Simulation summary

Crystal  Method  Remark  ρ [g cm⁻³]  Elastic modulus [GPa]  Average number of nearest neighbors per atom  Average bond length [Å]  ΔE_f [eV per atom]
a-Ge50Si7Sb13S30  r²SCAN+rVV10  a learned potential made the glass  4.290  49.6  3.30  2.450  -0.0922